vanadium mononitride (#187), Mn substitutional on N
functional: r²SCAN
q_Bader(Mn): -0.35 e
Mn site moment, m(Mn): 0 Bohr magnetons
V_rel: 9.4 Å3
d_min(Mn-N): 2.02 Å
d_min(Mn-V): 2.09 Å

the aqueous cleavage of the Si-N bond of Si(OSiH3)3-NHSiH3 (a cluster model of silicon oxynitride) by H2PO4⁻, 3 further explicit waters, etchant at 1 mol/L, associative path
functional: LC-ωPBE-D3(BJ)/SMD//B3LYP-D4
remark: this method missed its lab check
relative Gibbs energy of the pre-reactive complex (25 °C, separated reactants as zero): 23.2 kJ/mol
G_rel of the 1st TS (forming Si–O bond, 25 °C, zero at separated reactants): 38.8 kJ/mol
G(first intermediate, adduct) − G(separated reactants) at 25 °C: 30.6 kJ/mol
ΔG(TS2, 2 H transfers) vs. separated reactants at 25 °C: 56.3 kJ/mol
relative Gibbs energy of the adduct INT2 (25 °C, separated reactants as zero): 7.2 kJ/mol
ΔG(TS3, Si–N cleavage) vs. separated reactants at 25 °C: 19.4 kJ/mol

antiparallel bilayer CaCl₂ (CdI₂ structure) in AbC AcB stacking, stacking written from the bottom layer up, anion sites capitalized
functional: rev-vdW-DF2
remark: not checked against measurements
vertical separation between the closest atomic planes of neighboring layers: 2.936 Å
ΔV (top vacuum − bottom vacuum): -68.2 mV
rigid-layer shear mode frequency: 21.8 cm^-1
wavenumber of the rigid-layer breathing mode: 38.2 cm^-1
interlayer electrostatic potential difference (top minus bottom, averaged over each layer's atoms): -64.5 mV

gas-phase ligand exchange Rh(Me-amd)(CO)2 + SiH3N(CH3)2 → Rh(N(CH3)2)(CO)2 + SiH3N(C(CH3)(NCH3))(CH3), Me-amd: N,N'-dimethylacetamidinate
functional: ωB97X-D3(BJ)
S(TS) − ΣS(isolated starting reactants) at 298 K and 1 bar for step 1 of 2 on the singlet path: -213.3 J/(mol K)
ZPE(TS) − ΣZPE(separated reactants) for step 1 of 2 on the singlet path: 7.5 kJ/mol